DFT results

LiAlSiGeO6 (P2), -0.5% biaxial strain in the (010) plane
functional: HSE06
longest distance from Li to its first shell of neighbours: 2.001 Å
strain normal to the (010) plane: 0.710 %

monoclinic Li4CrFe3O8 (P2/m), -0.8% biaxial strain in the (001) plane
functional: r²SCAN
longest distance from Li to its first shell of neighbours: 2.144 Å
strain normal to the (001) plane: 0.421 %

LiCoN (Pmn21)
functional: r²SCAN
longest distance from Li to its first shell of neighbours: 1.999 Å